DFT results

When the (10-12) surface of Ba3FeTa2O9 (space group P-3m1) is calculated with r²SCAN, the surface energy is 1.1 J/m². We ran r²SCAN+rVV10 on AsSTh (space group P4/nmm, No. 129) and found that its shear modulus is 55 GPa and its Young's modulus is 142 GPa. We ran r²SCAN on the (0001) facet of Ba8Nb7O24 (space group P-3m1, No. 164) and found that its adsorption energy of whole CH4 in r2SCAN is -0.14 eV. When the (011) facet of CGaTi3 (space group Cmcm, No. 63) is calculated with r²SCAN, the surface energy is 2.2 J/m². We ran r²SCAN on AgBaP (space group P63/mmc, No. 194) and found that its electronic permittivity by r2SCAN is 10.78. We ran G₀W₀@r²SCAN on Bi12TiO20 (space group I23) and found that its calculated band gap by G0W0 is 3.66 eV. In experiments on Bi12TiO20 (I23), the band gap is 3.1 eV (sillenite, single crystal). When CN3Zr4 (space group Cmmm, No. 65) is calculated with r²SCAN, the density is 7.06 g/cm³, the energy above competing phases is 2 meV/atom, the cohesive energy is 7.33 eV/atom and the states at Fermi level is 0.29 per eV per atom. When Zr3WN6 (space group Iba2) is calculated with r²SCAN, the bulk modulus is 155 GPa. When AlCu3Se4 (space group I-42m, No. 121) is calculated with r²SCAN+rVV10, the calculated band gap is 0.0 eV. We ran r²SCAN+U on Mg7NiO8 (space group P4/mmm, No. 123) and found that its formation energy is -2.8 eV per atom. When CdO5Se2 (space group C2/c, No. 15) is calculated with r²SCAN+rVV10, the density is 4.96 g/cm³, the energy above competing phases is -1 meV/atom and the cohesive energy is 3.61 eV/atom. When CdCu2GeSSe3 (space group Cm, No. 8) is calculated with derived from HSE06, and from the study of doping limits (r²SCAN+rVV10, against HSE06's band edges), the span between the two doping limits is 0.63 eV.